According to RPBE, the Al_Ga⁰ defect (site 1 of 2) in Al₂GaN₃ (No. 156) (48-atom supercell, elemental reference states) (remark: doubtful: it includes the strain energy of another functional's geometry) has a defect formation energy of -2.12 eV.
At the GGA-PBEsol level, the Ge_Se⁰ defect (next to 3 Sb) in a sheet of GeSb₂Se₂Te₂ (28-atom supercell, elemental reference states) (remark: doubtful) shows a defect formation energy of 1.44 eV.
At the GGA-PBEsol level, the In_Hf⁰ defect in InHf₃N₄ (No. 221) (64-atom supercell, elemental reference states) (remark: doubtful) shows a defect formation energy of 4.46 eV.
According to DFT-LDA, the Oᵢ⁰ defect in indium gallium zinc oxide (No. 74) (28-atom supercell, elemental reference states) (remark: doubtful: it includes the strain energy of another functional's geometry) has a defect formation energy of 1.12 eV.
At the MACE-MPA-0+D3(BJ) (machine-learned potential) level, a neutral O vacancy (next to 2 Si) in GeSiN2O (Cm) (30-atom cell, from the pure elements) shows a defect formation energy of 6.11 eV.
According to PBE+D3(BJ), the V_S⁰ defect (next to 3 Zr) in SnZrS₄ (No. 164) (24-atom supercell, elemental reference states) has a defect formation energy of 3.92 eV.
According to GGA-PBEsol, the V_W⁰ defect in WTiSi₄ (No. 22) (36-atom supercell, elemental reference states) (remark: doubtful: it includes the strain energy of another functional's geometry) has a defect formation energy of 2.74 eV.
According to PET-OMAD-S (machine-learned potential), the V_Ag⁰ defect (next to 10 Ag and 2 Li) in Ag₂Li (No. 10) (24-atom simulation cell, Li-rich chemical potentials) has a defect formation energy of 0.87 eV.
At the GGA-PBE level, the V_Hf⁰ defect (next to 6 N) in Hf₄CN₃ (No. 221) (32-atom supercell, elemental reference states) (remark: doubtful) shows a defect formation energy of 2.27 eV.
At the GGA-PBE level, the Hᵢ⁰ defect in lithium bromide (No. 139) (Br-rich chemical potentials, 32 atoms per supercell, biaxial ε∥ = +2% in (001)) shows a defect formation energy of 2.54 eV.
According to PET-OMAD-S (machine-learned potential), the Cuᵢ⁰ defect in ordered Ga₀.₅In₀.₅As₀.₅Sb₀.₅ (No. 156) (36-atom supercell, elemental reference states) has a defect formation energy of 1.04 eV.
At the MACE-MPA-0 (machine-learned potential) level, the V_Al⁰ defect in aluminium arsenide (54-atom simulation cell, As-rich chemical potentials) shows a defect formation energy of 2.32 eV.